Simulation summary

Formula	System	Method	Remark	Result
hydroxyl-covered monoclinic HfO2(-111) with OH densities of 2.3 nm⁻² (terminal) and 2.3 nm⁻² (bridging)	surface O atom (bonded to H and Hf, and to Si of the adsorbate; donating an H bond to Cl; 0.1 Å above the adsorbate-free surface's top heavy atom) beside reacted SiH3Cl (split into SiH3 (on Hf and O) and Cl (on Hf)), areal coverage of 0.76 per square nanometer	HSE06 ΔSCF on r2SCAN+rVV10 geometries	its lab check passed, but had no case like this; other products may be lower	core-level O 1s binding energy (from the vacuum level of the adsorbate-free surface, calibrated to one measured line) 537.72 eV; core-level O 1s binding-energy shift (relative to the substrate's own line) 2.52 eV
gaseous silanol (SiH3(OH))	O atom (bonded to H and Si), isolated gas-phase molecule	HSE06 ΔSCF on r2SCAN+rVV10 geometries	-	core-level O 1s binding energy (from the vacuum level, calibrated to one measured line) 538.95 eV; core-level O 1s binding-energy shift (relative to O bonded to 2 H in gaseous H2O) -0.95 eV
β-Si3N4(0001) with 6.0 NH2 and 6.0 NH per nm²	O atom (in C8H10O2Ru; bonded to C; one of 2 alike) of the adsorbed product of the step Ru(dmbd)(CO)3 → Ru(dmbd)(CO)2* + CO (dmbd = 2,3-dimethylbutadiene), coverage 0.67 per nm²	PBEsol ΔSCF on r2SCAN+rVV10 geometries	its lab check passed, but had no case like this; the product may have lower forms	core-level O 1s binding energy (from the vacuum level of the adsorbate-free surface, calibrated to one measured line) 536.57 eV
Ir(111)-(2×2) with 0.25 ML of O in fcc sites	O atom (bonded to N) of intact adsorbed NO, areal coverage of 0.98 per square nanometer	RPBE ΔSCF on r2SCAN+rVV10 geometries	-	core-level O 1s binding energy (from the Fermi level, calibrated to one measured line) 532.74 eV
α-cristobalite SiO2(101) with 4.9 single silanols per nm²	surface O atom (bonded to Si; accepting an H bond from N, accepting an H bond from O; 0.5 Å below the adsorbate-free surface's top heavy atom) beside reacted Hf(NEtMe)4 (turned into C12H34HfN4 (with H2 from the slab, on O)), coverage 0.61 per nm²	PBEsol ΔSCF on r2SCAN+rVV10 geometries	its lab check passed, but had no case like this; other products may be lower	core-level O 1s binding energy (from the vacuum level of the adsorbate-free surface, calibrated to one measured line) 535.29 eV; core-level O 1s binding-energy shift (relative to the substrate's own line) -2.65 eV
amorphous HfO2 between Pt(111) electrodes	O atom (bonded to 4 Hf at 2.07 to 2.37 Å; 3.1 Å into the amorphous HfO2 from the electrode's outer plane) in a stack	LAK ΔSCF on r2SCAN geometries	atoms' shifts narrowly missed their lab check; one small model of the interface; the stack has a lower, rebuilt form; the oxide's binding energies are probably too high	core-level O 1s binding energy (from the Fermi level, calibrated to one measured line) 529.76 eV
TiN(111) covered by 2/3 ML O + 1/3 ML OH, both on the N sites that continue the bulk lattice	surface O atom (bonded to 3 Ti; accepting an H bond from F; 0.1 Å below the adsorbate-free surface's top heavy atom; one of 2 alike) beside reacted hexafluorobutadiene (split into C4HF5 (with H from the slab, with no bond to the surface) and HF (with H from the slab, with no bond to the surface)), areal coverage of 1.08 per square nanometer	RPBE ΔSCF on r2SCAN+rVV10 geometries	its lab check passed, but had no case like this; an idealized termination; other products may be lower	core-level O 1s binding energy (from the Fermi level, calibrated to one measured line) 530.08 eV
pristine RuAl (110) facet	O atom (bonded to C, and to Al and Ru of the surface) of intact adsorbed EtCOOH, areal coverage of 1.00 per square nanometer	PBEsol ΔSCF on r2SCAN+rVV10 geometries	its lab check passed, but had no case like this	core-level O 1s binding energy (from the Fermi level, calibrated to one measured line) 531.55 eV
WO3(001) (monoclinic, clean surface)	surface O atom (bonded to W; level with the surface's top heavy atom; one of 4 alike)	r2SCAN ΔSCF on r2SCAN+rVV10 geometries	its lab check passed, but had no case like this	core-level O 1s binding energy (from the vacuum level, calibrated to one measured line) 536.99 eV; core-level O 1s binding-energy shift (relative to the substrate's own line) 0.05 eV; initial-state part of the O 1s shift (relative to the substrate's own line) 0.02 eV; final-state (screening) part of the O 1s shift (relative to the substrate's own line) 0.03 eV
(0001) surface of ruthenium with every fcc hollow occupied by one hydrogen atom	O atom (bonded to C) of intact adsorbed CO, areal coverage of 0.99 per square nanometer	RPBE ΔSCF on r2SCAN+rVV10 geometries	-	core-level O 1s binding energy (from the Fermi level, calibrated to one measured line) 532.32 eV
a-InGaZnO4 (6.9 OH/nm²)	surface O atom (bonded to Zn and Ga, and to Al of the adsorbate; 0.4 Å below the adsorbate-free surface's top heavy atom) beside intact adsorbed AlMe2(OiPr), areal coverage of 0.86 per square nanometer	HSE06 ΔSCF on r2SCAN+rVV10 geometries	its lab check passed, but had no case like this; one small patch, and a learned potential made the glass; the surface is metastable, as it has a lower form; a bond of the surface opens	core-level O 1s binding energy (from the vacuum level of the adsorbate-free surface, calibrated to one measured line) 535.05 eV; core-level O 1s binding-energy shift (relative to the substrate's own line) 0.52 eV
a-Al2O3 (7.2 OH/nm²)	surface O atom (bonded to H and 2 Al; donating an H bond to O; 2.5 Å below the adsorbate-free surface's top heavy atom) beside intact adsorbed WOCl4, areal coverage of 0.90 per square nanometer	r2SCAN ΔSCF on r2SCAN+rVV10 geometries	its lab check passed, but had no case like this; one small patch, and a learned potential made the glass; the surface is metastable, as it has a lower form; a bond of the surface opens	core-level O 1s binding energy (from the vacuum level of the adsorbate-free surface, calibrated to one measured line) 537.77 eV; core-level O 1s binding-energy shift (relative to the substrate's own line) 1.74 eV; initial-state part of the O 1s shift (relative to the substrate's own line) 1.29 eV; final-state (screening) part of the O 1s shift (relative to the substrate's own line) 0.45 eV